Computed values

[PW91] Hg2MgN2 (space group P-3m1, #164) (remark: without LO-TO splitting): maximum zone-center phonon frequency (no LO-TO splitting) = 386 1/cm
[PET-MAD-S 1.6 (machine-learned potential)] N2Sr2Zn (space group I4/mmm, #139), (001) plane strained biaxially by -1% (remark: without LO-TO splitting): maximum zone-center phonon frequency (no LO-TO splitting) = 676 1/cm